{"formula": "MgCa₃Te₄(201) surface", "sg": "Cmmm, #65", "xc": "DFT-r2SCAN", "ionization energy [eV]": 4.97}
{"formula": "corundum-type Nb₂Mg₄O₉(0001) surface", "xc": "DFT-r2SCAN", "ionization energy [eV]": 5.69}
{"formula": "Ag₃PmTe₃(11-23) surface", "sg": "R-3, #148", "xc": "r²SCAN+rVV10", "remark": "4f levels left out", "ionization energy [eV]": 5.06}
{"formula": "Ag₂GeS₃(100) surface", "sg": "Cmc2₁, #36", "xc": "r²SCAN+rVV10", "ionization energy [eV]": 5.92}
{"formula": "Ag₃PrTe₃(11-23) surface", "sg": "R-3, #148", "xc": "DFT-r2SCAN", "remark": "4f levels left out", "ionization energy [eV]": 4.99}
{"formula": "BaSc₂Se₄O₁₂(010) surface", "sg": "P-1, #2", "xc": "DFT-r2SCAN", "ionization energy [eV]": 6.38}
{"formula": "Sr₃In₂As₄O₁₆(010) surface", "sg": "P2₁/c, #14", "xc": "DFT-r2SCAN", "ionization energy [eV]": 6.85}
{"formula": "WSn₃O₆(010) surface", "sg": "C2/c, #15", "xc": "DFT-r2SCAN", "ionization energy [eV]": 5.28}
{"formula": "NdPS(001) surface", "sg": "Pnma, #62", "xc": "r²SCAN+rVV10", "remark": "4f levels left out", "ionization energy [eV]": 5.61}
{"formula": "Co₂FeO₄ (iron cobaltite)", "sg": "Imma, #74", "case": "(110)-oriented surface", "xc": "DFT-r2SCAN", "ionization energy [eV]": 4.60}
{"formula": "BiK₃Te₃(100) surface", "sg": "P2₁3, #198", "xc": "r²SCAN+rVV10", "ionization energy [eV]": 4.41}
{"formula": "VTlCl₃(10-10) surface", "sg": "P6₃/mmc, #194", "xc": "r²SCAN+rVV10", "ionization energy [eV]": 4.64}
{"formula": "In₄Rb₂O₇(11-20) surface", "sg": "P-31m, #162", "xc": "DFT-r2SCAN", "ionization energy [eV]": 5.51}
{"formula": "Al₂Ca₃P₄(10-1) surface", "sg": "C2/c, #15", "xc": "DFT-r2SCAN", "ionization energy [eV]": 4.34}
{"formula": "CuTiF₆ (copper(II) hexafluorotitanate)", "sg": "P-1, #2", "case": "(010)-oriented surface", "xc": "r²SCAN+rVV10", "ionization energy [eV]": 8.09}
{"formula": "W₂MnLi₂O₈(1-21) surface", "sg": "P-1, #2", "xc": "r²SCAN+U", "ionization energy [eV]": 6.30}
{"formula": "BeZn₃O₄(102) surface", "sg": "I-42m, #121", "xc": "DFT-r2SCAN", "ionization energy [eV]": 6.34}
{"formula": "CuCdAlTe3", "sg": "C2221", "case": "(011) surface", "xc": "r²SCAN+rVV10", "ionization energy [eV]": 5.16}
{"formula": "Zn₅SeS₄(120) surface", "sg": "I-4, #82", "xc": "r²SCAN+rVV10", "ionization energy [eV]": 6.23}
{"formula": "BaRhF5", "sg": "C2/c", "case": "(10-2) surface", "xc": "DFT-r2SCAN", "ionization energy [eV]": 5.61}
{"formula": "MnZnGeO₄(100) surface", "sg": "Pnma, #62", "xc": "DFT-r2SCAN", "ionization energy [eV]": 4.17}
{"formula": "CaHo2Te2Se2", "sg": "P2/m", "case": "(111) surface", "xc": "r²SCAN+rVV10", "remark": "4f levels left out", "ionization energy [eV]": 5.38}
{"formula": "Cd₂MgSe₂S(100) surface", "sg": "Cmc2₁, #36", "xc": "DFT-r2SCAN", "ionization energy [eV]": 6.50}
{"formula": "BaB₄Se₇(010) surface", "sg": "Pmn2₁, #31", "xc": "DFT-r2SCAN", "ionization energy [eV]": 4.78}
{"formula": "BaNb₂O₆ (barium metaniobate)", "sg": "Pbam, #55", "case": "(010)-oriented surface", "xc": "DFT-r2SCAN", "ionization energy [eV]": 5.69}
{"formula": "ZnCa₂N₂(110) surface", "sg": "I4/mmm, #139", "xc": "DFT-r2SCAN", "ionization energy [eV]": 3.65}
{"formula": "SrSiN₂(100) surface", "sg": "P2₁/c, #14", "xc": "DFT-r2SCAN", "ionization energy [eV]": 2.34}
{"formula": "Mg3BN3", "sg": "P63/mmc", "case": "(10-10) surface", "xc": "DFT-r2SCAN", "ionization energy [eV]": 3.78}
{"formula": "stannite HgCu₂SiTe₄(001) surface", "xc": "DFT-r2SCAN", "ionization energy [eV]": 4.74}
{"formula": "Sb₂TeS₅(101) surface", "sg": "Pmmn, #59", "xc": "r²SCAN+rVV10", "ionization energy [eV]": 6.04}
{"formula": "Cd₂Rb₂O₃(10-2) surface", "sg": "P2₁/c, #14", "xc": "DFT-r2SCAN", "ionization energy [eV]": 3.30}
{"formula": "Ba₃SeO₆(111) surface", "sg": "C2/m, #12", "xc": "DFT-r2SCAN", "ionization energy [eV]": 5.27}